Calculated properties

According to HISS, O interstitial near the interface of SiO2 and Si0.75Ge0.25(001) strained to Si (1.0 Å into the Si0.75Ge0.25 from interface 2, bonded to 2 Si at charge 0) (remark: one site in one model; shallow levels aren't counted) has a charge state stable throughout the band gap of Si0.75Ge0.25 of 0.00 e.